CdPdO3 (R-3) was studied in DFT-r2SCAN, where its electron DOS effective mass equals 5.4 m_0, its effective conduction band density of states (300 K) equals 3.2e+20 cm^-3, its energy offset of the second conduction band from the first equals 0.39 eV, its hole mass equals 1.9 m_0, its valence band DOS mass equals 6.5 m_0 and its valence band effective density of states N_v at 300 K equals 4.1e+20 cm^-3.
Within r2SCAN+U, RaSr3Mn4O12 (P-6m2) is found to have an electron DOS effective mass of 6.1 m_0, an effective conduction band density of states (300 K) of 3.8e+20 cm^-3, an energy separation to the next conduction band of the same spin of 0.00 eV, a hole mass of 4.2 m_0, a valence band DOS mass of 3.4 m_0 and a valence band effective density of states N_v at 300 K of 1.5e+20 cm^-3.